We ran r2SCAN+rVV10 on Hf2Zr2SSe7 [P3m1, no. 156] (biaxially strained by +3% in the (0001) plane, cell otherwise fixed) and found that its mean nearest-neighbour (NN) spacing is 2.684 Å, its minimum distance from Hf to its nearest neighbors is 2.582 Å and its maximum first-shell bond length around hafnium is 2.707 Å.

When titanium molybdenum selenide (TiMo2Se6) [P3m1, no. 156] ([1-100]–[11-20] shear strain: +1.8%) is calculated with r2SCAN+D3(BJ), the mean nearest-neighbour (NN) spacing is 2.530 Å, the minimum distance from Se to its nearest neighbors is 2.528 Å and the maximum first-shell bond length around selenium is 2.546 Å.

When TiSiSe [P4/nmm, no. 129] (keeping the ZrSiSe lattice) is calculated with PBEsol, the mean nearest-neighbour (NN) spacing is 2.665 Å and the ⟨dNN⟩ (Ti site, 9-fold coordination) is 2.783 Å.

When Ni2Se3S [C2/m, no. 12] (biaxially strained by +1.5% in the (010) plane, cell otherwise fixed) is calculated with r2SCAN+D3(BJ), the mean nearest-neighbour (NN) spacing is 2.339 Å, the minimum distance from Ni to its nearest neighbors is 2.257 Å and the maximum first-shell bond length around nickel is 2.411 Å.